crystal  system  functional  remark  result
Si3H8/Si-terminated TaSi2(10-12) with an Br precoverage of 7.9 nm⁻²  in-plane cell area 1.53 nm²  rev-vdW-DF2  this method missed its lab check on clean surfaces; the surface itself rearranges; an adsorbed state may be short-lived; it may split as it lands; the layer has a lower arrangement that the search missed; may include a further rebuilding of the surface; the clean surface was searched harder than the layer; it binds differently on the clean surface  change in adsorption energy from the clean surface (positive if weaker) 0.74 eV
antipolar orthorhombic (Pbca) Hf0.5Zr0.5O2 with Ca on 3.12% of the cation sites and W on 3.12% of the cation sites  stress-free, one quasi-random Hf15Zr15CaWO64 cell  r²SCAN+rVV10  not checked against measurements  energy relative to the polar Pca21 phase -17.3 meV per formula unit